{"formula": "glassy InGaZnO4", "case": "Zn atom (bonded to 4 O at 1.85 to 2.07 Å), sample 4, generated by quenching, no defect introduced", "xc": "r2SCAN with semicore states", "remark": "such values missed their lab check; a learned potential made the glass", "quadrupole coupling C_Q of ⁶⁷Zn [MHz]": -28.5}